DFT results

KMgSb (#129), constrained to the KMgBi lattice by PBEsol → mean nearest-neighbor separation 3.178 Å, mean distance between the antimony site and the 4 closest atoms 2.937 Å
CsHgSbSe₃ (#36), +2% (100) biaxial strain, out-of-plane dimension fixed by LDA → mean nearest-neighbor separation 2.781 Å, shortest Cs–X distance (X in the first shell) 3.574 Å, distance from cesium to the furthest atom in its first coordination sphere 3.835 Å
HfS₄Sn, 2D slab by PBE → mean nearest-neighbor separation 2.562 Å, separation of the outermost nuclei along the surface normal 2.927 Å, unit-cell edge length a 3.661 Å, cell parameter along the b axis 6.432 Å, mean distance between the hafnium site and the 6 closest atoms 2.568 Å
Sb2S3, sheet, +2% uniaxial strain in its plane, at right angles to a shortest lattice vector, other dimensions held by PBEsol → mean nearest-neighbor separation 2.499 Å, separation of the outermost nuclei along the surface normal 4.856 Å, shortest Sb–X distance (X in the first shell) 2.426 Å, distance from antimony to the furthest atom in its first coordination sphere 2.887 Å
Ag₂Ga₂SSe₃ (#156), constrained to the In₂Ga₂SSe₃ lattice by PBE+D3(BJ) → mean nearest-neighbor separation 2.526 Å, mean distance between the silver site and the 4 closest atoms 2.603 Å
Mo₂Te₈VW (#6), +1% (001) biaxial strain, out-of-plane dimension fixed by PBE+D3(BJ) → mean nearest-neighbor separation 2.720 Å, shortest Te–X distance (X in the first shell) 2.660 Å, distance from tellurium to the furthest atom in its first coordination sphere 2.832 Å
CoFeLa₂O₆ (#2), +4.5% strain along the [100] axis, no transverse cell relaxation by PBEsol → mean nearest-neighbor separation 2.028 Å, shortest O–X distance (X in the first shell) 1.913 Å, distance from oxygen to the furthest atom in its first coordination sphere 2.020 Å
ordered Mo₀.₇₅W₀.₂₅S₂, 2D slab, isotropic in-plane strain of +0.8% by PBE → mean nearest-neighbor separation 2.417 Å, separation of the outermost nuclei along the surface normal 3.112 Å, shortest Mo–X distance (X in the first shell) 2.416 Å, distance from molybdenum to the furthest atom in its first coordination sphere 2.423 Å